We ran Boltzmann equation in the hybrid HSE06 on rhombohedral MnSnF6 [R-3] (temperature: 300) and found that its mean ratio of phonon linewidth to phonon frequency at 300 K from the Boltzmann equation with HSE06 force constants is 5.77 % and its κ_C/(κ_P + κ_C) at 300 K (phonon BTE, HSE06) is 24.32 %. When triclinic Li5Ni3Ti2O10 [P-1] (temperature: 300) is calculated with Boltzmann equation in the hybrid HSE06, the mean ratio of phonon linewidth to phonon frequency at 300 K from the Boltzmann equation with HSE06 force constants is 3.16 % and the κ_C/(κ_P + κ_C) at 300 K (phonon BTE, HSE06) is 13.81 %. When tetragonal BaAg2GeS4 [I-42m] is calculated with Boltzmann equation in the hybrid HSE06, the mean ratio of phonon linewidth to phonon frequency at 300 K from the Boltzmann equation with HSE06 force constants is 8.22 %. When monoclinic Rb2GeS3 [C2/m] (temperature: 300) is calculated with Boltzmann equation in the hybrid HSE06, the mean ratio of phonon linewidth to phonon frequency at 300 K from the Boltzmann equation with HSE06 force constants is 8.40 %. We ran Boltzmann equation in the hybrid HSE06 on pyrochlore yttrium hafnate (temperature: 300) and found that its mean ratio of phonon linewidth to phonon frequency at 300 K from the Boltzmann equation with HSE06 force constants is 25.22 %. When quadruple perovskite SrCu3Sn4O12 is calculated with Boltzmann equation in the hybrid HSE06, the mean ratio of phonon linewidth to phonon frequency at 300 K from the Boltzmann equation with HSE06 force constants is 1.09 %. We ran Boltzmann equation in the hybrid HSE06 on rhombohedral Mn2FeCr3O8 [R-3m] (temperature: 300) and found that its mean ratio of phonon linewidth to phonon frequency at 300 K from the Boltzmann equation with HSE06 force constants is 0.86 % and its κ_C/(κ_P + κ_C) at 300 K (phonon BTE, HSE06) is 1.26 %. We ran Boltzmann equation in the hybrid HSE06 on Sr2CuAs2O8 [C2/m] (temperature: 300) and found that its mean ratio of phonon linewidth to phonon frequency at 300 K from the Boltzmann equation with HSE06 force constants is 2.20 % and its κ_C/(κ_P + κ_C) at 300 K (phonon BTE, HSE06) is 6.00 %. We ran Boltzmann equation in the hybrid HSE06+D3 on rhombohedral CrSiSe3 [R-3] (temperature: 300) and found that its mean ratio of phonon linewidth to phonon frequency at 300 K from the Boltzmann equation with HSE06 force constants is 0.50 % and its κ_C/(κ_P + κ_C) at 300 K (phonon BTE, HSE06) is 1.00 %. When triclinic BiMg2MnO6 [P1] (temperature: 300) is calculated with Boltzmann equation in the hybrid HSE06, the mean ratio of phonon linewidth to phonon frequency at 300 K from the Boltzmann equation with HSE06 force constants is 1.50 % and the κ_C/(κ_P + κ_C) at 300 K (phonon BTE, HSE06) is 4.00 %. We ran Boltzmann equation in the hybrid HSE06 on orthorhombic SrFe2OS2 [Pmmn] (temperature: 300) and found that its mean ratio of phonon linewidth to phonon frequency at 300 K from the Boltzmann equation with HSE06 force constants is 2.56 % and its κ_C/(κ_P + κ_C) at 300 K (phonon BTE, HSE06) is 5.61 %. When Mo2O3 [R-3c] (temperature: 300) is calculated with Boltzmann equation in the hybrid HSE06, the mean ratio of phonon linewidth to phonon frequency at 300 K from the Boltzmann equation with HSE06 force constants is 0.39 % and the κ_C/(κ_P + κ_C) at 300 K (phonon BTE, HSE06) is 0.48 %. We ran Boltzmann equation in the hybrid HSE06 on Suzuki-type Li6MgBr8 [Fm-3m] and found that its mean ratio of phonon linewidth to phonon frequency at 300 K from the Boltzmann equation with HSE06 force constants is 35.27 %. When orthorhombic Gd2ICl5 [Amm2] (temperature: 300) is calculated with Boltzmann equation in the hybrid HSE06+D3, the mean ratio of phonon linewidth to phonon frequency at 300 K from the Boltzmann equation with HSE06 force constants is 3.07 % and the κ_C/(κ_P + κ_C) at 300 K (phonon BTE, HSE06) is 7.75 %. We ran Boltzmann equation in the hybrid HSE06 on CuV2O6 [P-1] (temperature: 300) and found that its mean ratio of phonon linewidth to phonon frequency at 300 K from the Boltzmann equation with HSE06 force constants is 3.15 % and its κ_C/(κ_P + κ_C) at 300 K (phonon BTE, HSE06) is 10.24 %. We ran Boltzmann equation in the hybrid HSE06 on LiCa4B3N6 [Im-3m] and found that its mean ratio of phonon linewidth to phonon frequency at 300 K from the Boltzmann equation with HSE06 force constants is 2.59 %.